Calculated properties

1. Li2WO4 (No. 227), under biaxial strain of -2.4% in the (001) plane: DFT-PBEsol (remark: without LO-TO splitting) highest-frequency Γ mode without LO–TO splitting 932 cm⁻¹
2. In2Os2O7 (No. 227): DFT (r2SCAN) average volume per atom 11.6 Å3/atom
3. KCo2Al9 (No. 191): MACE-MPA-0 (machine-learned potential) average volume per atom 17.9 Å3/atom
4. YSc2In2N5 (No. 44): DFT-PBE average volume per atom 12.9 Å3/atom
5. rock salt MgO, +3% equibiaxial strain in (001), other strain components zero: GW (G0W0 from PBE) calculated direct gap E_g,dir 6.481 eV [observed: unstrained MgO (rock-salt, Fm-3m): band gap 7.8 eV (approximate)]
6. CoNiSn2 (No. 51): DFT (LDA) magnetic moment 0.15 μ_B/atom
7. V (No. 229): SCAN electronic density of states near the Fermi level (within about 0.2 eV) 1.692 states/eV per atom, average v_F 4.097 10⁵ m/s
8. Ge-IV, pressure: 2 GPa: revPBE calculated VBM–CBM gap 0.00 eV
9. Ga2AlSbAs2 (No. 8), under biaxial strain of -1% in the (001) plane: PET-MAD-S 1.6 (machine-learned potential) average volume per atom 24.4 Å3/atom
10. NaCl-type ZrS: revPBE formation energy per atom -1.30 eV atom⁻¹
11. WMoS3Se (No. 156), under biaxial strain of +2% in the (0001) plane: r²SCAN+D3(BJ)-ATM low-frequency dielectric constant 11.9
12. lithium niobate-type TiFeO3: DFT (LDA) magnetic moment 0.80 μ_B/atom
13. Bi2Sb2S3Te3 (No. 8), under biaxial strain of +1% in the (010) plane: MACE-MPA-0+D3(BJ) (machine-learned potential) average volume per atom 29.2 Å3/atom
14. In2PAs (No. 160), +3% equibiaxial strain in (0001), other strain components zero: DFT-PBEsol mean nearest-neighbor separation 2.616 Å, shortest P nearest-neighbour distance 2.576 Å, longest P–neighbour distance in the first coordination sphere 2.636 Å
15. SnSe, 2D sheet: DFT (r2SCAN) calculated direct gap E_g,dir 1.662 eV
16. Zn4Te3S (No. 215), under biaxial strain of -1.6% in the (001) plane: DFT-PBEsol (remark: doubtful) low-frequency dielectric constant 11.3
17. NaAlV3O8 (No. 8): PBE+U maximum spin magnetic moment on a single atom 1.090 μ_B
18. YGeSbTe4 (No. 119): DFT-PBEsol calculated density 6.032 g/cm³, mean nearest-neighbor separation 2.999 Å, cell parameter a 6.039 Å, unit-cell edge length c 11.98 Å, average of the 6 shortest interatomic distances from the Y site 3.020 Å
19. Ta3NbO10 (No. 38), ε_[100] = +1%, uniaxial: DFT-PBEsol average volume per atom 17.4 Å3/atom
20. Cu2CrO4 (No. 15): DFT-PBEsol (remark: doubtful: it relaxed to a cell whose proportions differ from the given one's by over 8%) formation energy per atom -1.16 eV atom⁻¹
21. ScNiP (No. 216): DFT (r2SCAN) Poisson's ratio (Voigt–Reuss–Hill average) 0.253, longitudinal wave velocity of the polycrystalline aggregate 6.841 km s⁻¹, polycrystalline transverse sound velocity 3.934 km s⁻¹, Debye temperature (elastic) 526.5 K
22. BAl3P2As2 (No. 156): GW (G0W0 from PBEsol) calculated direct gap E_g,dir 1.324 eV
23. TiGeO4 (No. 65), under biaxial strain of -1% in the (100) plane: DFT-PBE (remark: without LO-TO splitting) highest-frequency Γ mode without LO–TO splitting 794 cm⁻¹
24. WMoSe2Te2 (No. 187), under biaxial strain of -2.25% in the (0001) plane: hybrid DFT (HSE06) calculated direct gap E_g,dir 1.212 eV